We ran RPBE//r2SCAN+rVV10 on the removal of one surface atom as HfBr4(g) on initially bare monoclinic HfO2(-111), after replacing 1.5 O per nm² by 2 Br each (1.31 nm² cell) (remark: not checked against measurements; an upper bound) and found that its minimum removal energy over the sites sampled, any ligands coming from the surface is 4.66 eV.

We ran scalar-relativistic CCSD(T) on the Li–Si pair (neutral atoms, isolated) (lowest-lying state found, measured from the free-atom dissociation limit) (remark: not checked against measurements) and found that its interatomic potential at 0.6 Å is 90.75 eV, its interatomic potential at 0.7 Å is 54.95 eV, its interatomic potential at 0.8 Å is 34.92 eV, its interatomic potential at 0.9 Å is 23.31 eV, its interatomic potential at 1 Å is 16.24 eV and its interatomic potential at 1.1 Å is 11.65 eV.

When H bound to the N vacancy in Ti<sub>2</sub>AlN (#194) (H coordinated by 6 Ti) is calculated with DFT (r2SCAN) (remark: not checked against measurements), the ZPE-uncorrected E<sub>bind</sub>(H_i–vacancy) with attraction taken as positive is 0.94 eV and the interstitial H–vacancy binding energy including zero-point energy (positive = attractive) is 0.98 eV.

When NaZn<sub>4</sub>Sb<sub>3</sub> (#194) (geometry optimized at the r²SCAN level) is calculated with hybrid DFT (HSE06) (remark: its Fermi surface is small, so slight doping could change this greatly; it has a gap, or nearly one, in some functional, so may be no metal), the ballistic conductance per unit area across the (0001) plane is 0.00402 ×10¹⁵ S/m², the ballistic conductance per unit area across the (10-10) plane is 0.0120 ×10¹⁵ S/m², the ballistic conductance per unit area across the (11-20) plane is 0.0122 ×10¹⁵ S/m² and the ballistic conductance per unit area across the (10-11) plane is 0.0119 ×10¹⁵ S/m².

When Sc<sub>2</sub>Ni (#227) (geometry optimized at the r²SCAN level) is calculated with PBEsol + Boltzmann transport with a constant relaxation time (remark: the same calculation in r2SCAN missed its lab check on Hall coefficients for a constant mean free path), the ordinary R<sub>H</sub> at 295 K (low-field limit, negative if electron-like) is 25.5 ×10⁻¹⁰ m³/C.

We ran PBEsol on rescaled r2SCAN geometries on Cl bound to the N vacancy in TaN (#189) (remark: not checked against measurements; the small cell strains the interstitial, raising its energy) and found that its log₁₀(N<sub>vac</sub>/N<sub>host</sub>) for a trapped Cl fraction of 0.5 at T = 100 °C is -47.1, its log₁₀(N<sub>vac</sub>/N<sub>host</sub>) for a trapped Cl fraction of 0.5 at T = 400 °C is -25.9 and its log₁₀(N<sub>vac</sub>/N<sub>host</sub>) for a trapped Cl fraction of 0.5 at T = 800 °C is -16.1.

When substitutional Mg in diamond-cubic Ge (best-case growth conditions for incorporation, μ_Mg = -0.53 eV and μ_Ge = 0 eV with the elemental standard states as zero) is calculated with r2SCAN with HSE06 band edges (remark: an unsure finite-size correction; not checked against measurements), the defect formation energy at the valence band maximum (q = 0) is 2.11 eV, the defect formation energy at the valence band maximum (q = -1) is 2.25 eV, the defect formation energy at the valence band maximum (q = -2) is 2.56 eV and the defect formation energy E^f for a mid-gap Fermi level is 1.80 eV.

We ran LAK on r2SCAN geometries on InGaZnO4 (R3m) with Sb on 6.25% of the In sites (7.7×10²⁰ cm⁻³) (crystal with Ga and Zn in separate layers, periodic array of neutral dopants, at the undoped r2SCAN lattice, no spin-orbit coupling) (remark: not checked against measurements; the conduction band edge is ill-defined) and found that its shift of the lowest split CBM level upon doping is -0.644 eV, its spectral weight (split conduction band edge, lowest level) is 50 %, its dopant-induced shift of the second-lowest CBM sublevel is 0.516 eV and its CB-edge spectral weight in the 2nd-lowest split level is 49 %.